First-principles data

With HSE06, we obtain for Ti₂In (P6₃/mmc, No. 194) a calculated electronic band gap of 0.00 eV.
Calculations on Cu₃TaTe₄ (P4̄3m, No. 215) with PBEsol (remark: without LO-TO splitting) yield a highest Γ-point phonon frequency of 225 cm-1.
Calculations on Mn₂GaC MAX phase (P6₃/mmc, No. 194) with HSE06 yield a polycrystalline shear wave velocity of 3.705 km s⁻¹ and a Debye temperature from elastic constants of 526.8 K.
Calculations on CdAl₂O₄ (P4̄2m, No. 111) with SevenNet-l3i5 (machine-learned potential) yield an atomic volume of 13.6 Å3/atom.
With rVV10, we obtain for CrFe4 (I4/mmm) (remark: doubtful) a magnetic moment per atom of 1.63 μB/atom.
With rev-vdW-DF2, we obtain for ZrZn₂Ge (I4/mmm, No. 139) an atomic volume of 17.4 Å3/atom.
With HSE06+D3(BJ), we obtain for Zr₃Se₄Te₂ (P3m1, No. 156) a density of states within about 0.2 eV of the Fermi energy of 0.128 states/eV per atom.
Calculations on Cu2TlAlOSe3 (P1) with SevenNet-0 (machine-learned potential) yield an isotropic shear modulus μ (Hill approximation) of 14.31 GPa, an E_Hill of 39.42 GPa, a Poisson's ratio (Hill) of 0.377, a polycrystalline longitudinal elastic wave velocity v_l of 3.457 km s⁻¹, a polycrystalline shear wave velocity of 1.535 km s⁻¹ and a Debye temperature from elastic constants of 187.2 K.